Calculated properties

[r2SCAN molecular dynamics] Si [Fd-3m], primary Si recoil, struck atom bonded to 4 Si, 22.6 eV transferred, single event, 144 atoms per cell, 0 K, initial momentum along [-1 0.19 0], 47° off the direction to a bonded atom, Si lying 4.3 Å downrange at a lateral offset of 1.5 Å: PE at 36.92 fs, referenced to the perfect lattice = 12.35 eV, PE at 56.41 fs, referenced to the perfect lattice = 13.76 eV, PE at 82.99 fs, referenced to the perfect lattice = 17.77 eV
[r2SCAN molecular dynamics] Si3N4, recoiling N atom, β-Si3N4 structure, on a threefold axis, bonded to 3 Si, 182-atom cell at 0 K, kicked about 3° off [0001], 87° from pointing at a bonded neighbour, on a line that passes 0.1 Å from the N atom 2.9 Å ahead, one trajectory after a recoil of 17.2 eV: PE at 2.94 fs, referenced to the perfect lattice = 1.12 eV, PE at 3.7 fs, referenced to the perfect lattice = 1.79 eV, PE at 5.27 fs, referenced to the perfect lattice = 3.58 eV, PE at 7.85 fs, referenced to the perfect lattice = 6.88 eV, PE at 11.98 fs, referenced to the perfect lattice = 9.80 eV, PE at 17.49 fs, referenced to the perfect lattice = 12.73 eV
[HSE06 on r2SCAN geometries] ordered Si0.5Ge0.5 [F-43m], primary Ge recoil, PKA bonded to 4 Si, 144-atom supercell, T = 0 K, recoil about 3° off [-1-1-1] and 3° from the direction to a bonded neighbor, impact parameter 0.1 Å with the Si atom 2.4 Å ahead, single trajectory at a PKA energy of 11.9 eV (remark: not checked against measurements): trajectory maximum of E_pot − E_pot(perfect crystal) = 10.19 eV